Computed values

With r2SCAN+rVV10, we obtain for AsCrSe4 (C2/m) (evaluated at temperature T = 300 K) a median mean free path Λ of thermal energy carriers of 25 nm, a median v_g (heat carriers) of 2.2 km/s and a κ-weighted median phonon relaxation time of 10 ps.
With r2SCAN+U+rVV10, we obtain for α-VO(SO4) (P4/n) (at 600 K) a median mean free path Λ of thermal energy carriers of 14 nm, a median v_g (heat carriers) of 3.4 km/s and a κ-weighted median phonon relaxation time of 3.6 ps.
Calculations on Li7TaO6 (R3) (at 300 K) with r2SCAN yield a median mean free path Λ of thermal energy carriers of 27 nm, a median v_g (heat carriers) of 3.5 km/s and a κ-weighted median phonon relaxation time of 6.5 ps.
With r2SCAN+rVV10, we obtain for K3S6ScY2 (C2/m) (evaluated at temperature T = 300 K) a median mean free path Λ of thermal energy carriers of 27 nm, a median v_g (heat carriers) of 2.9 km/s and a κ-weighted median phonon relaxation time of 8.7 ps.
Calculations on Hf2Ru3Sb2 (R3m) (evaluated at temperature T = 300 K) with r2SCAN yield a median mean free path Λ of thermal energy carriers of 42 nm, a median v_g (heat carriers) of 2.6 km/s and a κ-weighted median phonon relaxation time of 16 ps.
Calculations on CuO3Se (P2_1/c) (evaluated at temperature T = 600 K) with r2SCAN+rVV10 yield a median mean free path Λ of thermal energy carriers of 15 nm, a median v_g (heat carriers) of 2.1 km/s and a κ-weighted median phonon relaxation time of 5.0 ps.
Calculations on LaNiO6RuSr (Pc) (evaluated at temperature T = 600 K) with r2SCAN+U yield a median mean free path Λ of thermal energy carriers of 26 nm, a median v_g (heat carriers) of 3.0 km/s and a κ-weighted median phonon relaxation time of 6.2 ps.
Calculations on green phase BaCuO5Y2 (evaluated at temperature T = 300 K) with r2SCAN yield a median mean free path Λ of thermal energy carriers of 42 nm, a median v_g (heat carriers) of 2.9 km/s and a κ-weighted median phonon relaxation time of 13 ps.
Calculations on rock-salt BaS (Fm-3m) (at 600 K) with r2SCAN+rVV10 yield a median mean free path Λ of thermal energy carriers of 45 nm, a median v_g (heat carriers) of 2.0 km/s and a κ-weighted median phonon relaxation time of 20 ps.
With r2SCAN, we obtain for tetragonal YOCl (P4/nmm) (at 300 K) a median mean free path Λ of thermal energy carriers of 6.6 nm, a median v_g (heat carriers) of 3.2 km/s and a κ-weighted median phonon relaxation time of 2.3 ps.
Calculations on AsGeTe3 (P2_1/m) (evaluated at temperature T = 300 K) with r2SCAN+rVV10 yield a median mean free path Λ of thermal energy carriers of 7.4 nm, a median v_g (heat carriers) of 1.5 km/s and a κ-weighted median phonon relaxation time of 4.9 ps.
Calculations on Sb2ScZr3 (I4mm) (evaluated at temperature T = 600 K) with r2SCAN yield a median mean free path Λ of thermal energy carriers of 13 nm, a median v_g (heat carriers) of 2.5 km/s and a κ-weighted median phonon relaxation time of 4.8 ps.